First-principles data

When KCaIBr2 in Cmcm, #63 is calculated with r2SCAN+rVV10, the energy above hull is 17 meV/atom, the cohesive energy is 3.56 eV/atom, the density is 3.57 g/cm³ and the formation energy with spin-orbit coupling is -2.044 eV/atom.

When TaPd4Au3 in C2/m, #12 is calculated with DFT-r2SCAN, the states at Fermi level with spin-orbit coupling is 0.50 per eV per atom.

When K3Fe2Cl8 in P-1, #2 is calculated with DFT-HSE06, the sizes of the largest moments within atomic spheres (Fe) is 3.75 μB.

When LaMn10Si2 in C2 is calculated with DFT-r2SCAN, the magnetic moment is 0.00 μB/atom.

We ran DFT-r2SCAN on ScNi6Zn6 in Immm, #71 and found that its reflectance (450 nm) is 54 %, its reflectance (550 nm) is 59 %, its reflectance (633 nm) is 66 % and its reflectance (650 nm) is 67 %.

When Cu2ZrTeSeS in C2/m, #12 is calculated with DFT-r2SCAN, the electron density of states mass is 0.64 m_e, the effective density of conduction states at 300 K is 1.3e+19 per cm³, the distance to the next conduction band is 0.54 eV, the hole mass is 0.48 m_e, the hole density of states mass is 0.74 m_e and the effective density of valence states at 300 K is 1.6e+19 per cm³.

We ran DFT-r2SCAN on Fe14RuIr in Cmmm, #65 and found that its volume is 12.2 Å³/atom.

We ran DFT-r2SCAN on La6CoIr2Pd in R3, #146 and found that its electrons per atom (filled shells, La 5d) is 2.1, its band centre from the Fermi level (filled shells, La 5d) is -2.10 eV, its electrons per atom (filled shells, La 4f) is 0.2, its band centre from the Fermi level (filled shells, La 4f) is -1.99 eV, its electrons per atom (filled shells, Co 3d) is 8.0 and its band centre from the Fermi level (filled shells, Co 3d) is -1.49 eV.

When B4 magnesium monosulfide is calculated with DFT-r2SCAN, the elastic constant (C11) is 90.6 GPa, the elastic constant (C12) is 49.6 GPa, the elastic constant (C13) is 42.6 GPa, the elastic constant (C33) is 87.4 GPa and the elastic constant (C44) is 20.0 GPa.

We ran DFT-r2SCAN on Ag4Au5Al in P4/mmm, #123 and found that its states at the Fermi level per eV per atom of its element (Ag 4d) is 0.040, its states at the Fermi level per eV per atom of its element (Au 5d) is 0.073 and its states at the Fermi level per eV per atom of its element (Al 3p) is 0.24.

We ran DFT-r2SCAN on ScMgRhGa in F-43m, #216 and found that its calculated band gap is 0.00 eV.

When BiSbOSe2 in P4/nmm, #129 is calculated with r2SCAN+rVV10, the electrons per atom (filled shells, Bi 6s) is 1.8, the band centre from the valence band top (filled shells, Bi 6s) is -10.22 eV, the electrons per atom (filled shells, Bi 6p) is 1.5, the band centre from the valence band top (filled shells, Bi 6p) is -4.87 eV, the electrons per atom (filled shells, Sb 5s) is 1.8 and the band centre from the valence band top (filled shells, Sb 5s) is -9.23 eV.